First-principles data

* amorphous InGaZnO4 (cooled at 3 K/ps), O atom (bonded to 1 In, 2 Ga and 1 Zn; 3.17 Å from the defect) at interstitial H (charge -1; as H on metal; nearest metals Zn at 1.7 Å, Ga at 1.8 Å, Ga at 3.0 Å, Zn at 3.3 Å and Ga at 3.3 Å): r²SCAN (remark: not checked against measurements; a learned potential made the glass; usually not the lowest form at this charge; includes a lasting rearrangement of the glass; without the cell's charged background, about 0.2 eV higher per unit of positive charge; with the core hole its sign may differ) initial-state O 1s binding-energy shift (relative to its element's mean in the defect-free film) -0.02 eV, initial-state O 1s binding-energy shift (relative to the same atom without the defect) -0.13 eV